1. Ag1 Cu1 Rb2 Te2 (P-6m2, no. 187): r2SCAN (remark: without LO-TO splitting) highest-frequency Γ mode without LO–TO splitting 164 cm^-1